Computed values

Task: estimate the harmonic transition-state theory on r2SCAN+rVV10//rev-vdW-DF2 result for the surface reaction CHOH_ads → CH_ads + OH_ads on Ni2Al3(10-11), Al termination (remark: the same calculation in rev-vdW-DF2 missed its lab check on barriers).
Answer: log10 of the forward rate constant in s⁻¹ at 200 °C 11.6, log10 of the forward rate constant in s⁻¹ at 300 °C 11.9, log10 of the forward rate constant in s⁻¹ at 400 °C 12.2 and log10 of the reverse rate constant in s⁻¹ at 300 °C, per site at unit coverages -16.0

Q: What does r²SCAN give for an O atom (bonded to 2 Ga and 1 Zn; 3.53 Å from the defect) at an O vacancy (charge 0; the missing O was bonded to 3 Ga; nearest metals Ga at 1.2 Å, Ga at 1.7 Å, Ga at 2.6 Å, Ga at 3.1 Å and Ga at 3.1 Å) in amorphous oxide of Ga and Zn in the atomic ratio 5:1 (remark: not checked against measurements; a learned potential made the glass; includes a lasting rearrangement of the glass; with the core hole its sign may differ)?
A: The O 1s BE shift (initial state only) vs. mean O BE of the defect-free film is -0.64 eV and the initial-state contribution to the O 1s binding energy shift, referenced to the same atom with no defect present is -0.61 eV.

Task: estimate the r²SCAN result for beryllium diffusing by the vacancy mechanism in Pd2Si (dipalladium silicide) (space group P-62m) (substitutional on the Pd site, paired with a Pd vacancy, chemical potentials limited by the elemental phases or spontaneous vacancy formation, competing compounds neglected) (remark: this method missed its lab check; the whole cell distorts, so it may depend on the cell's size; diffusion in real samples may be far faster).
Answer: Q with thermal equilibrium vacancies (Pd-rich limit) 2.44 eV and Q with thermal equilibrium vacancies (Si-rich limit) 1.41 eV

Q: What does r²SCAN give for a Ga atom (bonded to 6 O; to 4 O without the defect; 2.92 Å from the defect) at interstitial H (charge +1; as a hydroxyl; nearest metals Ga at 2.3 Å, Ga at 2.7 Å, In at 2.7 Å, Ga at 2.8 Å and Ga at 2.9 Å) in amorphous oxide of In and Ga in the atomic ratio 1:2 (remark: such values missed their lab check; a learned potential made the glass; includes a lasting rearrangement of the glass)?
A: The ⁷¹Ga quadrupolar coupling constant C_Q is -11.5 MHz and the quadrupolar asymmetry is 0.33.

Task: estimate the transition-state theory with Eckart tunneling on ωB97M-V//ωB97X-D3(BJ) result for the gas-phase oxidative addition Ru(chd)(CO)2 + H2S → RuH(chd)(SH)(CO)2 (chd: 1,3-cyclohexadiene) (remark: this method missed its lab check on rates; overstated, as the saddle lies below the reactants; may be far slower at low pressure).
Answer: common logarithm of the high-pressure limiting rate coefficient in cm³ molecule⁻¹ s⁻¹ at 100 °C -10.3, common logarithm of the high-pressure limiting rate coefficient in cm³ molecule⁻¹ s⁻¹ at 200 °C -11.1, common logarithm of the high-pressure limiting rate coefficient in cm³ molecule⁻¹ s⁻¹ at 300 °C -11.5 and common logarithm of the high-pressure limiting rate coefficient in cm³ molecule⁻¹ s⁻¹ at 400 °C -11.8

Task: estimate the r2SCAN+rVV10 result for Pt_5 cluster on the hydroxylated (-111) surface of monoclinic HfO2 with 2.3 nm⁻² terminal OH and 2.3 nm⁻² bridging OH (lowest-energy structure found, unreacted with the surface) (remark: this method missed its lab check).
Answer: energy released per atom when isolated adatoms aggregate into the cluster (positive if exothermic) 0.45 eV, energy required to detach a single atom from the cluster onto the bare surface as an isolated adatom 0.56 eV, per-atom energy with the bulk metal as zero 1.78 eV and E_b = (E_slab + n E_atom − E_cluster/slab)/n 4.33 eV

Q: What does HSE give for the V_N–Sn_Ga center in hexagonal gallium mononitride (charge +1, spin 1/2, about C1 symmetry, nucleus: Ga with 3 N at 1.92 to 1.96 Å, with the most spin)?
A: The ⁶⁹Ga quadrupole coupling constant is 43.4 MHz, the η_EFG is 0.38, the Voronoi atomic spin population ρ is 0.179 electrons, the l = 0 projected spin population in the atom's PAW sphere is 0.037 electrons, the atomic p spin population ρ_p (PAW sphere) is 0.060 electrons and the atomic d spin population ρ_d (PAW sphere) is 0.005 electrons.

Q: What does ωB97X-D3(BJ) give for the reactant complex of the gas-phase ligand exchange TiH3I + BH3 → TiH4 + BH2I (singlet)?
A: The molar entropy at 298 K and 1 bar referenced to the isolated reactants is -145.6 J/(mol K), the length of the additional Ti-B bond between the two reactants is 2.10 Å, the Mayer bond order for the additional inter-reactant Ti-B bond is 0.65, the length of the additional Ti-H bond between the two reactants is 1.92 Å, the Mayer bond order for the additional inter-reactant Ti-H bond is 0.30 and the length of the additional H-B bond between the two reactants is 1.27 Å.

Q: What does r²SCAN give for the Pt_Ba defect in rhombohedral barium metatitanate (remark: this charge state isn't settled)?
A: The QTAIM charge of the Pt atom with the defect in the +6 charge state is 1.77 e, the QTAIM charge of the Pt atom with the defect in the +5 charge state is 1.64 e, the QTAIM charge of the Pt atom with the defect in the +2 charge state is 1.48 e, the QTAIM charge of the Pt atom with the defect in the +1 charge state is 1.14 e and the QTAIM charge of the Pt atom with the defect in the 0 charge state is 0.81 e.

Q: What does harmonic transition-state theory on rev-vdW-DF2 give for the reaction Ni(acac)2* + H* → Ni(acac)* + Hacac* on Ni/Si-terminated NiSi(010) (axes b < a < c) (Hacac: acetylacetone (enol), acac: acetylacetonate) (remark: this method missed its lab check on barriers; the surface itself rearranges; a lower minimum lies just before the saddle; only an estimate, as no saddle converged)?
A: The lg(k_f/s⁻¹) at 200 °C, site-normalised, unit coverages is 1.3, the lg(k_f/s⁻¹) at 300 °C, site-normalised, unit coverages is 3.3 and the lg(k_f/s⁻¹) at 400 °C, site-normalised, unit coverages is 4.6.

Q: What does RPBE//rev-vdW-DF2 give for the elementary step C2H5* → CH3* + CH2* on RuAl(110) with mixed Al/Ru termination (remark: not checked against measurements)?
A: The energy of reaction with all species adsorbed separately is 0.18 eV.

Q: What does HISS give for one Cl atom replacing one O atom in amorphous In-Ga-Zn oxide (In:Ga:Zn atomic ratio 1:2:1) (at an O site with original bond lengths of 1.93, 1.94 and 2.01 Å (Zn–O) and 2.02 Å (Ga–O)) (remark: a learned potential made the glass; not checked against measurements; one site in one model)?
A: The Fermi level, counted upwards from the conduction band minimum, at which the ion takes two electrons and parts into a neutral O vacancy and a distant ion (charge +1) is 0.85 eV.

Task: estimate the GGA-PBEsol result for the band of the less bonded N-H stretch of hydrogen-bonded NH2 bonded to Hf and Si (one mode per cell) at the reacting site before the step N-HfCl2(NH2)* + NH3 → N-HfCl(NH2)2* + HCl (earlier: HfCl4 binds at N-H and loses Cl as HCl, then NH3 replaces the grafted group's Cl with NH2, releasing HCl) on β-Si3N4(0001) functionalized with NH2 at 6.0/nm² and NH at 6.0/nm² (in-plane cell area of 1.5 nm²) (remark: not checked against measurements; rough, from few k-points).
Answer: in-plane IR intensity per cell (x + y) 200 km/mol

Q: What does PBEsol on HSE06+D3(BJ) geometries give for a Se vacancy with added 2 F (charge -2; 1.2 Å into the monolayer WSe2 from the interface; nearest its centre are F at 1.1 Å, F at 1.4 Å and W at 2.7 Å) in a stack of 1L WSe2 covered by amorphous HfO2 (remark: atoms' shifts narrowly missed their lab check; one small model of the interface)?
A: The defect-induced initial-state ΔE_B(W 4f) for one atom at a distance of 2.7 Å from the defect center is -0.21 eV, the defect-induced initial-state ΔE_B(Hf 4f) for one atom at a distance of 2.9 Å from the defect center is -0.71 eV, the initial-state ΔBE(W 4f) due to the defect (single atom, lower ΔBE of 2 site types 3.0 Å from defect center) is -1.11 eV, the initial-state W 4f BE shift due to the defect for the atom with the higher of 2 distinct values 3.0 Å from its center is -0.19 eV, the initial-state ΔBE(Se 3d) due to the defect (single atom, lower ΔBE of 2 site types 3.1 Å from defect center) is -0.57 eV and the initial-state Se 3d BE shift due to the defect for the atom with the higher of 2 distinct values 3.1 Å from its center is -0.46 eV.

Task: estimate the r2SCAN with half a core hole result for an O atom (neighbours Zn at 1.92 Å (which has 4 O), In at 2.04 Å (4 O), In at 2.07 Å (5 O)) in amorphous oxide of In and Zn in the atomic ratio 5:1 (quenched structure 4, no defects, broadening of 1 eV, energy axis shifted so the ZnO peak matches experiment) (remark: not checked against measurements; a learned potential made the glass).
Answer: O K-edge σ_abs at peak 1 of 4 1.19 Mb, peak absorption cross section at the oxygen K edge (2nd peak out of 4) 0.77 Mb, O K-edge absorption cross section at the 3rd of 4 peaks 0.68 Mb and O K-edge absorption cross section at the 4th of 4 peaks 0.56 Mb

Task: estimate the rev-vdW-DF2 result for the reaction TaCp(NH)* → Ta(Cp)* + NH* on N-terminated ε-TaN(10-11) (remark: this method puts whole depositions too far uphill).
Answer: energy of reaction with all species adsorbed separately 0.04 eV